First-principles data

compound  space group  system  method  remark  result
monoclinic hafnia  -  Al–Nb complex (Al_Hf–Nb_Hf), global-minimum configuration found for each charge state  HSE06  the pair may not be bound; the supercell may bias an open shell's anisotropy; not checked against measurements  sensitivity of the defect formation energy to biaxial tensile strain in the (001) plane, charge state -2, electron chemical potential at the VBM 87 meV/%; linear coefficient of E_f(ε) for uniaxial stress in the [100] direction, ε > 0 in tension, charge state -2, ε_F at the VBM -70 meV/%
alpha-quartz germania  #152  Hf–vacancy complex (Hf_Ge–v_Ge), global-minimum configuration found for each charge state  HSE06  the supercell may bias an open shell's anisotropy; depends on the cell's size; not checked against measurements  sensitivity of the defect formation energy to biaxial tensile strain in the (001) plane, charge state -1, electron chemical potential at the VBM -48 meV/%; dE_f/dε for uniaxial stress ∥ [100] (ε > 0 in tension, q = -1, E_F = E_VBM, min. over orientations) -119 meV/%; upper limit over orientations of the formation energy vs. tensile strain slope, uniaxial stress along [100], charge -1, Fermi energy at the valence band edge 88 meV/%
C-type yttria  -  Ca–Zr complex (Ca_Y–Zr_Y), global-minimum configuration found for each charge state  HSE06  the supercell may bias an open shell's anisotropy; not checked against measurements  (dE_f/dε_∥)_min over orientations, (001) biaxial strain, tension positive, q = -1, E_F = E_VBM 10 meV/%; biaxial strain coefficient of the defect formation energy ((001) plane, tensile positive), highest value over all orientations, charge state -1, Fermi energy at the valence-band edge 37 meV/%; dE_f/dε for uniaxial stress ∥ [110] (ε > 0 in tension, q = -1, E_F = E_VBM, min. over orientations) -12 meV/%; upper limit over orientations of the formation energy vs. tensile strain slope, uniaxial stress along [110], charge -1, Fermi energy at the valence band edge 29 meV/%